DFT results

[r²SCAN] SrCuPtGe2 in I-4m2, (100) surface, d_slab = 8.6 Å: average nearest-neighbor distance = 2.576 angstrom, distance between the top and bottom atomic planes of the slab = 7.104 angstrom, shortest interatomic distance = 2.446 angstrom
[B3LYP] Y4Sb3Bi in Pm-3m: calculated HOMO-LUMO gap = 0.000 eV
[HSE12s] Zr2ZnAl in Amm2, (010) surface, d_slab = 5.0 Å (remark: doubtful: it includes the strain energy of another functional's geometry): surface energy = 1.83 J/m2
[HSE12s] BaTiH4 in R-3m, (11-20) surface, 6.9 Å film: work function Φ = 1.48 eV
[SevenNet-0 (machine-learned potential)] stannite-type Cu2HgSnTe4, Re atom occupying a Hg lattice site, 1/4 substitution: substitution energy E_sub = 1.92 eV
[r2SCAN+rVV10] TaIrCo6 in P4/mmm, neutral Co vacancy (next to 8 Co and 4 Ir), supercell of 32 atoms: density of electronic states g(E) within roughly 0.4 eV on either side of the Fermi level = 0.858 states/eV per atom, spin polarization near the Fermi level = -50.29 %, net spin magnetic moment per cell = 35.09 Bohr magnetons, highest spin moment of any atom = 1.884 Bohr magnetons
[rev-vdW-DF2] Hf6InGaN in P3m1 (remark: doubtful: it includes the strain energy of another functional's geometry): mixing energy relative to Hf6In2N and Hf6Ga2N in the P-3m1 structure = 9.566 meV/atom
[GGA-PBEsol] CoAlCl6, Rh substituting for Co in a sheet, 1 in 4: CBM depth below vacuum = 5.37 eV